Compound  Theory  Remark  Result
*SiCl(CH3)3 → *Si(CH3)3 + *Cl over Ir(111)  rev-vdW-DF2  -  d(Si–Cl) at the transition state for the bond being cleaved 2.49 Å; ν_imag of the transition state (magnitude, slab frozen) 139 cm⁻¹; q_Bader(ads) at the TS 0.05 e; ZPE correction to the forward barrier -0.01 eV
reaction SiClCH3* → SiCH3* + Cl* on Si-terminated ZrSi2(021) (axes c < a < b)  rev-vdW-DF2  -  d(Si–Cl) at the transition state for the bond being cleaved 2.66 Å; ν_imag of the transition state (magnitude, slab frozen) 132 cm⁻¹; q_Bader(ads) at the TS -0.55 e; ZPE correction to the forward barrier -0.02 eV
the reaction SiCl3I* → SiCl2I* + Cl* on Si-terminated PtSi(011) (axes b < a < c)  rev-vdW-DF2  further bonds break past the saddle  d(Si–Cl) at the transition state for the bond being cleaved 2.26 Å; ν_imag of the transition state (magnitude, slab frozen) 76 cm⁻¹; q_Bader(ads) at the TS -0.31 e; ZPE correction to the forward barrier -0.04 eV
splitting of chemisorbed SiCl3OH into adsorbed SiCl2OH and a chlorine adatom on Si-terminated MoSi2(112) with the tetragonal structure  rev-vdW-DF2  -  d(Si–Cl) at the transition state for the bond being cleaved 2.12 Å; ν_imag of the transition state (magnitude, slab frozen) 101 cm⁻¹; q_Bader(ads) at the TS -0.48 e; ZPE correction to the forward barrier -0.02 eV
the reaction SiClF2* → SiF2* + Cl* on Ni/Si-terminated NiSi(111)  rev-vdW-DF2  -  d(Si–Cl) at the transition state for the bond being cleaved 3.13 Å; ν_imag of the transition state (magnitude, slab frozen) 54 cm⁻¹; q_Bader(ads) at the TS -0.48 e; ZPE correction to the forward barrier -0.03 eV
the reaction SiCl3OCH(CH2N(CH3)2)(CH3)* → SiCl2OCH(CH2N(CH3)2)(CH3)* + Cl* on Ni-terminated δ-Ni2Si(100) (axes b < a < c)  rev-vdW-DF2  it probably has a faster way to split; DFT didn't follow the whole path  d(Si–Cl) at the transition state for the bond being cleaved 2.52 Å; ν_imag of the transition state (magnitude, slab frozen) 56 cm⁻¹; q_Bader(ads) at the TS -0.44 e; ZPE correction to the forward barrier -0.02 eV
the reaction SiClN(CH3)2* → SiN(CH3)2* + Cl* on Co/Si-terminated CoSi(100)  rev-vdW-DF2  the saddle has no imaginary mode on a rigid slab; an earlier saddle may be higher  d(Si–Cl) at the transition state for the bond being cleaved 2.74 Å; q_Bader(ads) at the TS -0.07 e; ZPE correction to the forward barrier -0.06 eV
the reaction SiCl(CH3)2* → Si(CH3)2* + Cl* on Ni(111)  rev-vdW-DF2  -  d(Si–Cl) at the transition state for the bond being cleaved 2.35 Å; ν_imag of the transition state (magnitude, slab frozen) 29 cm⁻¹; q_Bader(ads) at the TS 0.07 e; ZPE correction to the forward barrier -0.02 eV